Simulation summary

At the MPB, on r²SCAN+rVV10 with the gap of HSE06 level, MgCd3S4 [Pmn21] shows a minimum center-to-center spacing of two waveguides at a wavelength of 1550 nm of 2030 nm. According to r²SCAN, Rb$_{2}$CdGeTe$_{4}$ [I$\bar{4}$2m, tetragonal] has an a-axis lattice thermal conductivity at 300 K (r2SCAN, phonon BTE) of 0.52 W/m·K, a BTE-calculated b-direction phonon thermal conductivity κ$_{ph}$ at 300 K in r2SCAN of 0.52 W/m·K, a r2SCAN BTE lattice thermal conductivity along c at 300 K of 1.20 W/m·K, a mean free path above which phonons carry half of the heat at 300 K (Boltzmann transport, r²SCAN) of 11.7 nm, a direction-averaged phonon thermal conductivity of the isotopically pure crystal at 300 K from the Boltzmann transport equation with r2SCAN of 0.75 W/m·K and a four-phonon scattering fraction for heat-carrying modes at 300 K from the Boltzmann transport equation with r2SCAN of 12.8 %. According to r²SCAN, La2Ni2In [P4/mbm] has a crystal density of 7.51 g cm⁻³, an energy relative to competing phases of 16 meV/atom, a cohesive energy of the solid of 4.35 eV/atom and a D(E$_{F}$) of 0.68 per eV per atom. At the PBEsol, for the best-conducting or the mean polarisation level, SrSc$_{2}$O$_{2}$ [I4/mmm, tetragonal] (wavelength: 1550, thickness: 10) (remark: above a zero of ε1 at 2.05 eV that is too damped to count) shows a lowest plasmon energy for the most conductive or the average polarisation of 11.52 eV. According to Boltzmann equation in r²SCAN, Gd$_{4}$Te$_{7}$ [P$\bar{4}$2m, tetragonal] (temperature: 300) has a mean relative phonon linewidth at 300 K (BTE, r2SCAN) of 0.90 % and a relative coherence contribution to the lattice thermal conductivity at 300 K (BTE, r2SCAN) of 6.07 %. According to strained cells' stresses (r²SCAN), Be1 Hg1 Te2 [I-42d] (temperature: 600, bands: hse06, carriers: electrons, doping: 19) has an AMSET input longitudinal modulus of 82 GPa. According to a photodiode's simulation (drift-diffusion, with HSE06's gap and AMSET on r²SCAN's bands), ScTeBr [Pmmn, orthorhombic] has a PD bandwidth of 1.95 GHz, a bandwidth-efficiency product of 1.95 GHz, a saturation current density J$_{sat}$ of 108.9 A/cm² and a QE (λ = 193 nm) of 100 %. At the r²SCAN level, AgCuHgGeTe$_{4}$ [I$\bar{4}$, tetragonal] shows a mean free path above which phonons carry half of the heat at 300 K (Boltzmann transport, r²SCAN) of 114.1 nm and a four-phonon scattering fraction for heat-carrying modes at 300 K from the Boltzmann transport equation with r2SCAN of 22.0 %. At the r²SCAN level, LiTiSi2O6 [C2/c] shows a mean atomic volume of 10.6 A^3/atom. According to r²SCAN, the (10-10) surface of Mn3Co3Ga2 [R3m] has a surface energy per unit area of 2.25 J m⁻². According to r²SCAN+rVV10, a (10$\bar{1}$)-oriented Ag$_{2}$Te$_{2}$S surface [C2/m, monoclinic] (remark: perhaps lowered by a distortion) has a surface energy per unit area of 0.32 J m⁻². According to r²SCAN, HfNi$_{2}$ZnAl$_{4}$ [I4/mmm, tetragonal] has a bulk modulus of 133 GPa. According to PBEsol, CuPdSbS$_{3}$ [P2$_{1}$2$_{1}$2$_{1}$, orthorhombic] (carriers: holes, per-atom: 0.1) has a SC transition temperature (hole-doped, 0.1 h⁺/atom) of 1.2 K, an anisotropic T$_{c}$ at a doping of 0.1 holes per atom of 1.3 K, an electron-phonon coupling constant λ at a doping of 0.1 holes per atom of 0.48 and an ω$_{log}$ at 0.1 holes/atom of 11.5 meV. According to ensemble Monte Carlo (on r²SCAN's valleys corrected by HSE06), zinc chromate(VI) (ZnCrO$_{4}$) [Cmcm, orthorhombic] has an electron v$_{d}$ (300 kV/cm) of 0.27 10⁷ cm/s. According to HSE06, TiSnO$_{4}$ [Cmmm, orthorhombic] has a HSE06 birefringence at 193 nm of 0.227 and a n(193 nm, HSE06) of 2.16. According to Boltzmann equation in r²SCAN+rVV10, ordered ZnSe$_{0.75}$S$_{0.25}$ [I$\bar{4}$2m, tetragonal] (temperature: 300) has an average κ$_{L}$ at 300 K (BTE, r2SCAN) of 17.09 W/m·K, a 300 K lattice thermal conductivity (LTC) in the lowest-κ direction from r2SCAN Boltzmann transport calculations of 16.86 W/m·K, a r2SCAN Boltzmann-transport lattice thermal conductivity anisotropy (highest/lowest direction) at 300 K of 1.04, a mean relative phonon linewidth at 300 K (BTE, r2SCAN) of 1.30 % and a relative coherence contribution to the lattice thermal conductivity at 300 K (BTE, r2SCAN) of 1.00 %. According to r²SCAN+rVV10, In$_{2}$Ga$_{4}$O$_{9}$ [C2/m, monoclinic] has a magnetic moment of 0.00 μB/atom. According to r²SCAN, KCrSnS$_{4}$ [Pm, monoclinic] has a shear modulus of 22 GPa and an E of 56 GPa. According to r²SCAN, B1 Co2 Er1 Fe2 [Cmm2] has a shear modulus of 76 GPa and an E of 195 GPa. At the r²SCAN level, Ba$_{4}$SnSb [I4$_{1}$/amd, tetragonal] shows a magnetic moment of 0.16 μB/atom. At the phonons alone in r²SCAN, at 300 K level, Zr$_{2}$TiC$_{3}$ [P$\bar{3}$m1, trigonal] shows a r2SCAN electron mean free path at 300 K, including any spin-orbit correction of 18.4 nm and a r2SCAN electron-phonon resistivity at 300 K, SOC-corrected where applicable of 17.46 μΩ·cm. At the r²SCAN+rVV10 level, CaTi$_{2}$O$_{5}$ [Pbam, orthorhombic] shows a computed energy gap of 3.11 eV. According to the bands' velocities (r²SCAN, with PBEsol's spin-orbit correction), BaTa$_{7}$O$_{9}$ [P4/mmm, tetragonal] has a plasma frequency ω$_{p}$ (r²SCAN, with any spin-orbit correction) of 2.79 eV. According to HSE06, CaAgAs [Pnma] (temperature: 300) has a κ$_{ph}$ at 300 K along the most thermally conductive direction, from the BTE at the HSE06 level of 1.54 W/m·K, a κ$_{L}$,avg (300 K, isotopically pure, BTE, HSE06) of 1.31 W/m·K, a proportion of heat-carrying phonon scattering due to 4-phonon interactions at 300 K (Peierls-Boltzmann equation, HSE06 hybrid functional) of 10.0 %, a phonon MFP at 50% of cumulative κ$_{L}$ at 300 K from the HSE06 Boltzmann transport equation of 32.6 nm, a κ$_{lat}$ (a axis, 300 K, HSE06 BTE) of 1.19 W/m·K and a lattice contribution to the thermal conductivity along b at 300 K (Boltzmann transport, HSE06 hybrid functional) of 1.54 W/m·K. According to r²SCAN+rVV10, Ge2TeS [Pm] has a crystal density of 5.02 g cm⁻³, an energy relative to competing phases of 95 meV/atom and a cohesive energy of the solid of 3.52 eV/atom. At the r²SCAN level, the (211) surface of Ti3Sn [Pm-3n] shows a surface energy per unit area of 1.73 J m⁻². At the r²SCAN level, CaRuO$_{4}$ [P$\bar{1}$, triclinic] shows a magnetic moment of 0.00 μB/atom. According to r²SCAN+rVV10, ordered MgTe$_{0.5}$Se$_{0.5}$ [P$\bar{4}$m2, tetragonal] has a computed Kane energy at the minimum direct band gap of 2.11 eV. At the PBEsol level, Hf2ZnN [P63/mmc] shows a resistivity of a square wire of width 8 nm at 300 K of 47.3 μΩ·cm. According to r²SCAN+rVV10, Na$_{4}$Sn$_{2}$Bi$_{5}$ [P2/m, monoclinic] has a magnetic moment of 0.00 μB/atom. At the r²SCAN+U with independent particles and HSE06's gap, at long wavelengths level, vanadium(II) oxide (VO) [Pmmn, orthorhombic] (gap: HSE06, wavelength: 589, thickness: 500) shows a static refractive index in the independent-particle approximation of 2.29 and an independent-particle birefringence Δn in the long-wavelength limit of 0.098. According to r²SCAN, from the Fermi surface, YHf$_{3}$N$_{4}$ [Cmmm, orthorhombic] has an average Drude plasma frequency of 7.18 eV.